Calculated properties

Compound; Space group; Functional; Result
CaY2Se4; Cmcm; r2SCAN+rVV10; "main component Vzz of the EFG tensor at Ca 2.73 ×10²¹ V/m²; (Vxx − Vyy)/Vzz at the Ca site 0.42; abs(CQ) for Ca 2.69 MHz; highest-frequency Ca NQR line 0.566 MHz; main component Vzz of the EFG tensor at Y -2.86 ×10²¹ V/m²; (Vxx − Vyy)/Vzz at the Y site 0.23"
K2Ga4O7; P-31m; r2SCAN; "main component Vzz of the EFG tensor at K -3.87 ×10²¹ V/m²; (Vxx − Vyy)/Vzz at the K site 0.00; abs(CQ) for K 5.65 MHz; highest-frequency K NQR line 2.82 MHz"
CsZnBP2O8; P-1; r2SCAN; "main component Vzz of the EFG tensor at Cs 4.19 ×10²¹ V/m²; (Vxx − Vyy)/Vzz at the Cs site 0.59; abs(CQ) for Cs 0.348 MHz; highest-frequency Cs NQR line 0.072 MHz; main component Vzz of the EFG tensor at Zn -1.76 ×10²¹ V/m²; (Vxx − Vyy)/Vzz at the Zn site 0.27"
Cs2RbCr2Cl7; I4/mmm; r2SCAN+U+rVV10; "main component Vzz of the EFG tensor at Cs 0.23 ×10²¹ V/m²; (Vxx − Vyy)/Vzz at the Cs site 0.00; abs(CQ) for Cs 0.019 MHz; highest-frequency Cs NQR line 0.004 MHz; main component Vzz of the EFG tensor at Rb 0.02 ×10²¹ V/m²; main component Vzz of the EFG tensor at Cr 1.06 ×10²¹ V/m²"
Ca2MgCu4; I4/mcm; r2SCAN; "main component Vzz of the EFG tensor at Ca -2.92 ×10²¹ V/m²; (Vxx − Vyy)/Vzz at the Ca site 0.74; abs(CQ) for Ca 2.88 MHz; highest-frequency Ca NQR line 0.580 MHz; main component Vzz of the EFG tensor at Mg 2.07 ×10²¹ V/m²; (Vxx − Vyy)/Vzz at the Mg site 0.00"
La2Pd5Ga3; Ibam; r2SCAN; "main component Vzz of the EFG tensor at La 2.40 ×10²¹ V/m²; (Vxx − Vyy)/Vzz at the La site 0.44; abs(CQ) for La 12.0 MHz; highest-frequency La NQR line 2.52 MHz"
Ti4NbTe8; C2/m; r2SCAN+rVV10; "main component Vzz of the EFG tensor at Nb -5.24 ×10²¹ V/m²; (Vxx − Vyy)/Vzz at the Nb site 0.30; abs(CQ) for Nb 40.5 MHz; highest-frequency Nb NQR line 6.71 MHz"
MgMn3Ru3P4; P-6m2; r2SCAN; "main component Vzz of the EFG tensor at Mg 0.48 ×10²¹ V/m²; (Vxx − Vyy)/Vzz at the Mg site 0.00; abs(CQ) for Mg 2.32 MHz; highest-frequency Mg NQR line 0.695 MHz; main component Vzz of the EFG tensor at Mn -3.78 ×10²¹ V/m²; (Vxx − Vyy)/Vzz at the Mn site 0.72"